DFT results

Calculations on the (101) surface of Ba3Al2P4 (space group Pnma) (ending in 2 Ba over Ba, from the bulk band edges) with HSE yield an electron affinity (EA) of 1.10 eV.

With r²SCAN, we obtain for the (001) Nb2O3 surface (space group C2/c) (Nb-terminated, with 3 O beneath) a specific surface energy of 1.91 J/m2.